Computed values

Q: What does r²SCAN give for AlPtLi₂ (space group F-43m)?
A: The formation energy is -0.73 eV/atom.

Q: What does r2SCAN+rVV10 give for SbHPOBr₃F₆ (space group Pnma)?
A: The formation energy is -1.77 eV/atom.

Q: What does r²SCAN give for Cr₃Ta₂B₄ (space group P2₁/c)?
A: The formation energy is -0.61 eV/atom.

Q: What does r²SCAN give for AgTe₅ (space group Cmcm)?
A: The formation energy is 0.01 eV/atom.

Task: estimate the r2SCAN+rVV10 result for Ag₂RbBr₃ (space group Cmcm).
Answer: formation energy -0.92 eV/atom

Task: estimate the r²SCAN result for AlFeSm₃S₇ (space group P6₃).
Answer: formation energy -1.87 eV/atom

Task: estimate the r²SCAN result for NiCuSr₂N₂ (space group P2₁/c).
Answer: formation energy -0.58 eV/atom

Q: What does r²SCAN give for CuCo₆La₁₂ (space group Im-3)?
A: The formation energy is 0.02 eV/atom.

Task: estimate the r²SCAN result for ScNi4Cu (space group F-43m).
Answer: formation energy -0.27 eV/atom

Q: What does r²SCAN give for Ni₂YGe₂ (space group I4/mmm)?
A: The formation energy is -0.72 eV/atom.

Q: What does r2SCAN+rVV10 give for AgSb₄Se₇ (space group P-3m1)?
A: The formation energy is -0.25 eV/atom.

Task: estimate the HSE result for NiVO4 (space group C2/c).
Answer: formation energy -1.78 eV/atom